Simulation summary

Calculations on gaseous MgH(tBu) (name: (tert-butyl)hydridomagnesium) with binary-encounter-Bethe (BEB) theory on G0W0 levels//ωB97X-D3(BJ) (remark: not checked against measurements) yield an electron-impact ionization rate coefficient (Maxwellian electrons, kT = 2 eV) of 7.1e-16 m³/s, an electron-impact ionization rate coefficient (Maxwellian electrons, kT = 3 eV) of 4.8e-15 m³/s, an electron-impact ionization rate coefficient (Maxwellian electrons, kT = 5 eV) of 2.7e-14 m³/s and an electron-impact ionization rate coefficient (Maxwellian electrons, kT = 10 eV) of 1.3e-13 m³/s.

Calculations on gaseous TeI4 (name: tellurium tetraiodide) with binary-encounter-Bethe (BEB) theory on G0W0 levels//ωB97X-D3(BJ) (remark: not checked against measurements) yield an electron-impact ionization rate coefficient (Maxwellian electrons, kT = 2 eV) of 2.1e-15 m³/s, an electron-impact ionization rate coefficient (Maxwellian electrons, kT = 3 eV) of 1.3e-14 m³/s, an electron-impact ionization rate coefficient (Maxwellian electrons, kT = 5 eV) of 6.8e-14 m³/s and an electron-impact ionization rate coefficient (Maxwellian electrons, kT = 10 eV) of 2.7e-13 m³/s.

Calculations on gaseous Ti(NHMe)(OMe)3 (name: trimethoxo(methylamido)titanium) with binary-encounter-Bethe (BEB) theory on G0W0 levels//ωB97X-D3(BJ) (remark: not checked against measurements) yield an electron-impact ionization rate coefficient (Maxwellian electrons, kT = 2 eV) of 6.3e-16 m³/s, an electron-impact ionization rate coefficient (Maxwellian electrons, kT = 3 eV) of 4.9e-15 m³/s, an electron-impact ionization rate coefficient (Maxwellian electrons, kT = 5 eV) of 3.2e-14 m³/s and an electron-impact ionization rate coefficient (Maxwellian electrons, kT = 10 eV) of 1.6e-13 m³/s.

Calculations on gaseous Ru(allyl)2(CO)2 (name: bis(allyl)dicarbonylruthenium) with binary-encounter-Bethe (BEB) theory on G0W0 levels//ωB97X-D3(BJ) (remark: not checked against measurements) yield an electron-impact ionization rate coefficient (Maxwellian electrons, kT = 2 eV) of 1.1e-15 m³/s, an electron-impact ionization rate coefficient (Maxwellian electrons, kT = 3 eV) of 7.6e-15 m³/s, an electron-impact ionization rate coefficient (Maxwellian electrons, kT = 5 eV) of 4.3e-14 m³/s and an electron-impact ionization rate coefficient (Maxwellian electrons, kT = 10 eV) of 2.1e-13 m³/s.

With binary-encounter-Bethe (BEB) theory on G0W0 levels//ωB97X-D3(BJ), we obtain for gaseous Ir(hfac)(C2H4)2 (name: bis(ethylene)(hexafluoroacetylacetonato)iridium) (remark: not checked against measurements) an electron-impact ionization rate coefficient (Maxwellian electrons, kT = 2 eV) of 1.1e-15 m³/s, an electron-impact ionization rate coefficient (Maxwellian electrons, kT = 3 eV) of 7.5e-15 m³/s, an electron-impact ionization rate coefficient (Maxwellian electrons, kT = 5 eV) of 4.5e-14 m³/s and an electron-impact ionization rate coefficient (Maxwellian electrons, kT = 10 eV) of 2.3e-13 m³/s.

With binary-encounter-Bethe (BEB) theory on G0W0 levels//ωB97X-D3(BJ), we obtain for gaseous SiMe(NEt2) (name: (diethylamido)(methyl)silicon) (remark: not checked against measurements) an electron-impact ionization rate coefficient (Maxwellian electrons, kT = 2 eV) of 8.9e-16 m³/s, an electron-impact ionization rate coefficient (Maxwellian electrons, kT = 3 eV) of 5.8e-15 m³/s, an electron-impact ionization rate coefficient (Maxwellian electrons, kT = 5 eV) of 3.3e-14 m³/s and an electron-impact ionization rate coefficient (Maxwellian electrons, kT = 10 eV) of 1.6e-13 m³/s.

With binary-encounter-Bethe (BEB) theory on G0W0 levels//ωB97X-D3(BJ), we obtain for gaseous WHCl4 (name: tetrachlorohydridotungsten) (remark: not checked against measurements) an electron-impact ionization rate coefficient (Maxwellian electrons, kT = 2 eV) of 4.4e-16 m³/s, an electron-impact ionization rate coefficient (Maxwellian electrons, kT = 3 eV) of 3.8e-15 m³/s, an electron-impact ionization rate coefficient (Maxwellian electrons, kT = 5 eV) of 2.6e-14 m³/s and an electron-impact ionization rate coefficient (Maxwellian electrons, kT = 10 eV) of 1.4e-13 m³/s.

Calculations on gaseous Mo(NtBu)2(OH) (name: bis(tert-butylimido)(hydroxo)molybdenum) with binary-encounter-Bethe (BEB) theory on G0W0 levels//ωB97X-D3(BJ) (remark: not checked against measurements) yield an electron-impact ionization rate coefficient (Maxwellian electrons, kT = 2 eV) of 1.1e-15 m³/s, an electron-impact ionization rate coefficient (Maxwellian electrons, kT = 3 eV) of 8.1e-15 m³/s, an electron-impact ionization rate coefficient (Maxwellian electrons, kT = 5 eV) of 5e-14 m³/s and an electron-impact ionization rate coefficient (Maxwellian electrons, kT = 10 eV) of 2.5e-13 m³/s.